CsCl-type MnHg (Pm-3m), -1.5% biaxial strain in the (111) plane by PBE -> N(E) within ~0.4 eV of EF 0.604 states/eV per atom, maximum local spin moment 3.778 μB, E(ε) − E(0) 4.683 meV atom⁻¹, average in-plane stress (tensile positive) -2.698 GPa [measured: unstrained MnHg (Pm-3m): ordered moment = 3.9 μB (for Mn, neutron diffraction)]
NbCu5 (P6322) by PBE (remark: doubtful: the average over energy may be far from the value at the Fermi level itself, and can even change the other way) -> N(E) within ~0.4 eV of EF 0.624 states/eV per atom